Simulation summary

Br7 Rb1 Sb2 (P-1)
functional: r2SCAN+rVV10
distance between the nearest antimony and bromine atoms: 2.55 angstrom
distance between the nearest rubidium and bromine atoms: 3.54 angstrom

In (indium metal) (Fmmm)
functional: r2SCAN meta-GGA
shortest In–In distance: 3.05 angstrom